a collision-limit estimate on CCSD(T)//PBE0-D3(BJ) with Lindemann falloff predicts that the gas-phase reaction Al(EtCp)Cl2 → Al(cyclo[C(CH2)CHCHCHCH])Cl2 + CH3 (remark: not checked against measurements) has a log₁₀ kub (s⁻¹), upper bound at T = 300 °C and p(N₂) = 100 Pa of -11.3.

a collision-limit estimate on ωB97M-V//PBE0-D3(BJ) with Lindemann falloff gives the gas-phase reaction Cu(acac)2 → Cu(acac) + acac (acac: acetylacetonate) (remark: not checked against measurements) a log₁₀ kub (s⁻¹), upper bound at T = 300 °C and p(N₂) = 100 Pa of -6.1.

a collision-limit estimate on PBE0-D3(BJ) with Lindemann falloff predicts that the gas-phase reaction SiBr2(CH3)2 → SiBr(CH3)2 + Br (remark: not checked against measurements) has a log₁₀ kub (s⁻¹), upper bound at T = 300 °C and p(N₂) = 100 Pa of -18.6.

a collision-limit estimate on r2SCAN-D4//PBE0-D3(BJ) with Lindemann falloff gives the gas-phase reaction AlBr2Cl → AlBr2 + Cl (remark: not checked against measurements) a log₁₀ kub (s⁻¹), upper bound at T = 300 °C and p(N₂) = 100 Pa of -28.4.

a collision-limit estimate on r2SCAN-D4//PBE0-D3(BJ) with Lindemann falloff predicts that the gas-phase reaction Hacac → CH3C(OH)CHCO + CH3 (Hacac: acetylacetone (enol)) (remark: not checked against measurements) has a log₁₀ kub (s⁻¹), upper bound at T = 300 °C and p(N₂) = 100 Pa of -13.4.

a collision-limit estimate on CCSD(T)//PBE0-D3(BJ) with Lindemann falloff predicts that the gas-phase reaction Ru(C6H6)(tmm) → Ru(C6H6) + tmm (tmm: trimethylenemethane) (remark: not checked against measurements; a species has a lower, rearranged form) has a log₁₀ kub (s⁻¹), upper bound at T = 300 °C and p(N₂) = 100 Pa of -26.9.

a collision-limit estimate on r2SCAN-D4//PBE0-D3(BJ) with Lindemann falloff gives the gas-phase reaction NbCp(CO)4 → Nb(CO)4 + Cp (remark: not checked against measurements) a log₁₀ kub (s⁻¹), upper bound at T = 300 °C and p(N₂) = 100 Pa of -17.7.

a collision-limit estimate on ωB97M(2)//PBE0-D3(BJ) with Lindemann falloff gives the gas-phase reaction CH2CHOH → CH2CHO + H (remark: not checked against measurements) a log₁₀ kub (s⁻¹), upper bound at T = 300 °C and p(N₂) = 100 Pa of -16.3.

a collision-limit estimate on CCSD(T)//PBE0-D3(BJ) with Lindemann falloff gives the gas-phase reaction Ti(CH3)2Cp2 → Ti(CH3)Cp2 + CH3 (remark: not checked against measurements) a log₁₀ kub (s⁻¹), upper bound at T = 300 °C and p(N₂) = 100 Pa of 1.9.

a collision-limit estimate on CCSD(T)//PBE0-D3(BJ) with Lindemann falloff predicts that the gas-phase reaction WBr5 → WBr4 + Br (remark: not checked against measurements; spin-orbit coupling is treated only roughly) has a log₁₀ kub (s⁻¹), upper bound at T = 300 °C and p(N₂) = 100 Pa of -1.4.

transition-state theory on CCSD(T)//PBE0-D3(BJ) with Lindemann falloff gives the gas-phase reaction AlH2(EtCp) → AlH + cyclo[C(CH2CH3)CHCH2CHCH] (remark: the same calculation in ωB97M-V missed its lab check on main-group rates; a bond opens before this saddle, over an unknown barrier) a log₁₀ kub (s⁻¹), upper bound at T = 300 °C and p(N₂) = 100 Pa of -5.2.

a collision-limit estimate on CCSD(T)//PBE0-D3(BJ) with Lindemann falloff predicts that the gas-phase reaction CHCCCH → CHCCC + H (remark: not checked against measurements; a large T1 diagnostic; the program warned about an electronic state) has a log₁₀ kub (s⁻¹), upper bound at T = 300 °C and p(N₂) = 100 Pa of -33.1.

a collision-limit estimate on ωB97M(2)//PBE0-D3(BJ) with Lindemann falloff predicts that the gas-phase reaction SiBr2Cl2 → SiBrCl2 + Br (remark: not checked against measurements) has a log₁₀ kub (s⁻¹), upper bound at T = 300 °C and p(N₂) = 100 Pa of -18.3.

transition-state theory on ωB97M-V//PBE0-D3(BJ) with Lindemann falloff gives the gas-phase reaction Ir(acac)3 → Ir(acac)2(CH3) + CH3C(O)CHCO (acac: acetylacetonate) (remark: this method missed its lab check on main-group rates; a bond opens before this saddle, over an unknown barrier) a log₁₀ kub (s⁻¹), upper bound at T = 300 °C and p(N₂) = 100 Pa of -19.8.

a collision-limit estimate on PBE0-D3(BJ) with Lindemann falloff gives the gas-phase reaction Al(Me-amd)I2 → AlI2 + Me-amd (Me-amd: N,N'-dimethylacetamidinate) (remark: not checked against measurements) a log₁₀ kub (s⁻¹), upper bound at T = 300 °C and p(N₂) = 100 Pa of -23.8.

a collision-limit estimate on r2SCAN-D4//PBE0-D3(BJ) with Lindemann falloff gives the gas-phase reaction IrO2 → IrO + O (remark: not checked against measurements; spin-orbit coupling is treated only roughly) a log₁₀ kub (s⁻¹), upper bound at T = 300 °C and p(N₂) = 100 Pa of -40.0.

a collision-limit estimate on ωB97M(2)//PBE0-D3(BJ) with Lindemann falloff gives the gas-phase reaction SiCl2(CH3)2 → SiCl2(CH2)(CH3) + H (remark: not checked against measurements) a log₁₀ kub (s⁻¹), upper bound at T = 300 °C and p(N₂) = 100 Pa of -21.6.

a collision-limit estimate on ωB97M-V//PBE0-D3(BJ) with Lindemann falloff predicts that the gas-phase reaction SiI3CH2CHCH2 → SiI2CH2CHCH2 + I (remark: not checked against measurements) has a log₁₀ kub (s⁻¹), upper bound at T = 300 °C and p(N₂) = 100 Pa of -9.2.

a collision-limit estimate on CCSD(T)//PBE0-D3(BJ) with Lindemann falloff predicts that the gas-phase reaction AlH2(CH3CH(CH3)O) → AlH2(CH3CHO) + CH3 (remark: not checked against measurements) has a log₁₀ kub (s⁻¹), upper bound at T = 300 °C and p(N₂) = 100 Pa of -13.1.

a collision-limit estimate on CCSD(T)//PBE0-D3(BJ) with Lindemann falloff gives the gas-phase reaction Al(MeCp)Cl2 → Al(MeCp)Cl + Cl (remark: not checked against measurements) a log₁₀ kub (s⁻¹), upper bound at T = 300 °C and p(N₂) = 100 Pa of -25.8.

a collision-limit estimate on CCSD(T)//PBE0-D3(BJ) with Lindemann falloff predicts that the gas-phase reaction WOF2 → WOF + F (remark: not checked against measurements; the products need a change of spin) has a log₁₀ kub (s⁻¹), upper bound at T = 300 °C and p(N₂) = 100 Pa of -39.1.

a collision-limit estimate on ωB97M(2)//PBE0-D3(BJ) with Lindemann falloff predicts that the gas-phase reaction CH3CH(CH3)NCHCHNH → CH3CHCH3 + NHCHCHN (remark: not checked against measurements) has a log₁₀ kub (s⁻¹), upper bound at T = 300 °C and p(N₂) = 100 Pa of -9.7.

a collision-limit estimate on CCSD(T)//PBE0-D3(BJ) with Lindemann falloff predicts that the gas-phase reaction MoOI3 → MoOI2 + I (remark: not checked against measurements) has a log₁₀ kub (s⁻¹), upper bound at T = 300 °C and p(N₂) = 100 Pa of -4.2.

a collision-limit estimate on PBE0-D3(BJ) with Lindemann falloff gives the gas-phase reaction SiF3N(CH3)2 → SiF3NCH3 + CH3 (remark: not checked against measurements) a log₁₀ kub (s⁻¹), upper bound at T = 300 °C and p(N₂) = 100 Pa of -13.5.